According to HSE06 ΔSCF on r2SCAN+rVV10 geometries, a surface Hf atom (bonded to 6 O, and to N of the adsorbate; 1.8 Å below the adsorbate-free surface's top heavy atom) beside intact adsorbed HNEtMe on hydroxylated (-111) surface of monoclinic HfO2 with 2.3 terminal and 2.3 bridging OH groups per nm² (at a coverage of 0.76/nm²) (remark: its lab check passed, but had no case like this; less sure for a transition metal in a compound) has a Hf 4f7/2 core-level shift with respect to the substrate line of 0.16 eV.